| formula | symmetry | system | method | remark | mean distance to the nearest neighbour [Å] | distance between the film's outermost nuclei [Å] | shortest distance between two atoms [Å] |
|---|---|---|---|---|---|---|---|
| Li$_4$SSe(101) slab | P4/mmm | 16.7 Å thick layer | GGA-PBEsol | - | 2.487 | 14.88 | 2.416 |
| MgZr | P4/nmm | (110) surface, 10.8 Å film | r²SCAN | - | 3.058 | 8.714 | 3.015 |
| CaRu$_2$O$_6$(11-20) slab | P-31m | 10.4 Å thick layer | r²SCAN | - | 1.912 | 9.819 | 1.681 |
| BaPbCl$_4$(101) slab | P4/mmm | 4.1 Å thick layer | HSE | - | 3.068 | 2.251 | 3.019 |
| CoAu$_8$(100) slab | I4/mmm | 17.4 Å thick layer | r²SCAN | not the ground state | 2.808 | 15.97 | 2.713 |
| vanadium sesquisulfide (V$_2$S$_3$) | R-3c | (11-20)-oriented surface, 11.2 Å thick layer | r²SCAN | doubtful: the cells may be in different spin or electronic states, so their differences needn't come from the stated change | 2.310 | 11.39 | 2.261 |
| Y$_6$Bi$_5$Te(010) slab | C2/m | 13.2 Å thick layer | r²SCAN | - | 3.097 | 11.56 | 3.010 |
| Cs$_3$IrF$_6$(010) slab | C2/m | 9.6 Å thick layer | HSE | - | 2.283 | 9.052 | 1.999 |